- diamond cubic Si (Fd-3m), interstitial Zr, in its lowest form at each charge: DD-r2SCAN (remark: the spin is unsure) one third of the trace of the isotropic elastic dipole tensor, Tr(P)/3, in the +1 charge state with the Fermi energy at the valence-band edge (positive if the defect expands the lattice) 10.0 eV